CHC(O)CHC(C)O_ads on rhodium (211) by optB88-vdW//rev-vdW-DF2 (remark: the same calculation in rev-vdW-DF2 missed its lab check) => formation energy w.r.t. CH4(g) + H2O(g) + H2(g) 5.85 eV
reactant complex of the gas-phase oxygen transfer Ir(acac)(CO) + N2O → IrO(acac)(CO) + N2, singlet; acac: acetylacetonate by PW6B95-D3(BJ)//ωB97X-D3(BJ) (remark: not checked against measurements; strong spin-orbit coupling is left out) => enthalpy relative to the separated reactants at 298 K -89.8 kJ mol⁻¹
wurtzite aluminum nitride (P63mc, No. 186), boron-for-aluminum substitution, in the q = 0 charge state by DFT (r2SCAN) (remark: such values missed their lab check) => nitrogen 1s initial-state core-level shift (CLS) in binding energy with respect to the pristine crystal, for the one atom with the lower value among 2 inequivalent types 1.7 Å from the center of the defect 0.28 eV, mean N 1s BE shift vs. defect-free bulk in the initial-state approximation (3 atoms 1.7 Å from the defect centre, higher-valued of 2 groups at this distance) 0.37 eV, initial-state chemical shift of the nitrogen 1s binding energy for one atom 3.1 Å from the centre of the defect, referenced to the perfect lattice -0.21 eV
low-density a-InGaZnO4 (ρ = 4.75 g/cm³), O atom (bonded to 1 In and 2 Ga at 1.82 to 2.27 Å), non-defective cell, melt-quench realization 5 by DFT (r2SCAN) (remark: such values missed their lab check; a learned potential made the glass) => ¹⁷O quadrupolar coupling constant C_Q 4.61 MHz, η (EFG) 0.71
dissociation of TaBr4* into TaBr3* and Br* on N-terminated ε-TaN(10-11) by r2SCAN+rVV10//rev-vdW-DF2 (remark: this method puts whole depositions too far uphill) => reaction energy with each species adsorbed separately -0.80 eV
bare Cu(111) slab, reaction HfCl4 → HfCl3* + Cl* at a full inhibitor layer of methanesulfonic acid (bound by MeSO3H → CH3SO3* + ½ H2; 5.4 per nm²), simulation cell cross-section 1.48 nm² by r2SCAN+rVV10 (remark: not checked against measurements; an inhibitor lifts off the surface, over an unknown barrier; from a constrained structure, not a true saddle; includes a rearrangement of the surface; the inhibitors move aside, over an unknown barrier; the reference layer relaxed to a lower form; the top may be a constrained point on the way into the layer) => transition-state energy referenced to the reactants at infinite separation -0.61 eV, increase in TS energy caused by the inhibitor, relative to the uninhibited surface, each at its best site 0.50 eV
initially bare CoSi2(111), ending in a Si-Co-Si trilayer, after adsorbing 12.8 H per nm², reaction 1/2 H2(g) → H(surface), 1.10 nm^2 surface supercell by r2SCAN+rVV10 (remark: not checked against measurements) => mean reaction energy between zero coverage and this coverage -0.44 eV, average ΔE of reaction over the coverage range from 8.2 per nm² to the present coverage -0.22 eV
amorphous Ta2O5 with 4.7 OH/nm², reaction [C5H7O2]* + Ru(tmm)(CO)3 → [C5H7O2]Ru(tmm)(CO)2* + CO (Ru(tmm)(CO)3 = tricarbonyl(trimethylenemethane)ruthenium) at a full inhibitor layer of acetylacetone (enol) (bound by Hacac + OH* → C5H7O2* + H2O; 3.1 per nm²), 10 Pa gas pressure, 1.27 nm² cell by transition-state theory on rev-vdW-DF2//r2SCAN+rVV10 (remark: not checked against measurements; an unconfirmed saddle; one patch of a glass that a learned potential made; the slab has a lower form; with estimated vibrations) => log10 k_fwd (k_fwd in s⁻¹, adsorbed reactant) at 250 °C -7.9